Calculated properties

Formula & Space group & Case & Theory & Result \\
\hline
perovskite sodium antimonate & - & - & r²SCAN & O a-axis RMS displacement at 298 K 0.082 Å; rms displacement of O along the b axis at 298 K 0.081 Å; 298 K rms displacement ⟨u_c²⟩^(1/2) of oxygen atoms 0.077 Å \\
CaZn2As2 & P-3m1 & at 300 K & r²SCAN & lattice thermal conductivity along the a axis 5.3 W/m-K; lattice thermal conductivity κ_l in the b direction 5.3 W/m-K; lattice part of the thermal conductivity along c 3.3 W/m-K \\
potassium zirconate (K₂ZrO₃) & Pnma & - & HSE06 & optical dielectric constant 2.82; RI 1.68; birefringence 0.111; reflectance R (hν < E_g) 0.064; electronic polarizability volume 9.65 Å³ per formula unit \\
Zn₂CdMgS₄ & I4̄2m & - & r²SCAN & maximum Pockels coefficient r_max 2.01 pm/V; (n³r)_max 22.3 pm/V; maximum n³r/ε with ε along the applied field 2.75 pm/V \\
YSO (Y₂SiO₅) & P2₁/c & holes & r²SCAN with spin–orbit coupling & peak thermoelectric power factor per relaxation time at 300 K 11 ×10¹⁰ W/(m K² s); peak thermoelectric power factor per relaxation time at 600 K 11 ×10¹⁰ W/(m K² s); peak thermoelectric power factor per relaxation time at 900 K 10 ×10¹⁰ W/(m K² s) \\
In₂ZnTe₂Se₂ & P1 & - & r²SCAN+rVV10 & mean atomic volume 30.1 A^3/atom \\
HfScAgS₄ & Imma & - & HSE06 & optical dielectric constant 6.76; RI 2.60; birefringence 0.075; reflectance R (hν < E_g) 0.197; electronic polarizability volume 24.0 Å³ per formula unit \\
BeCu₂SiSe₄ & I4̄2m & holes & HSE06 with spin–orbit coupling & Seebeck coefficient S at T = 600 K and doping concentration 1e+18 cm⁻³ 593 μV/K; Seebeck coefficient S at T = 600 K and doping concentration 1e+19 cm⁻³ 398 μV/K; Seebeck coefficient S at T = 600 K and doping concentration 1e+20 cm⁻³ 222 μV/K; Seebeck coefficient S at T = 600 K and doping concentration 1e+21 cm⁻³ 99 μV/K \\